Simulation summary

Task: estimate the r2SCAN ΔSCF on r2SCAN+rVV10 geometries result for a Ti atom (in C9H21O3Ti; bonded to 3 O, and to 3 O of the surface) of the adsorbed product of the step O-H* + Ti(OiPr)4 → O-Ti(OiPr)3* + iPrOH on hydroxylated monoclinic HfO2(-111), with 2.3 terminal OH, 2.3 bridging OH and 2.3 H2O per nm² (coverage 0.76 per nm²) (remark: not checked against measurements; the product may have lower forms; less sure for a transition metal in a compound).
Answer: core-level Ti 2p3/2 binding-energy shift (relative to Ti bonded to 4 O in gaseous Ti(OiPr)4) 0.02 eV, initial-state part of the Ti 2p3/2 shift (relative to Ti bonded to 4 O in gaseous Ti(OiPr)4) 1.23 eV and final-state (screening) part of the Ti 2p3/2 shift (relative to Ti bonded to 4 O in gaseous Ti(OiPr)4) -1.21 eV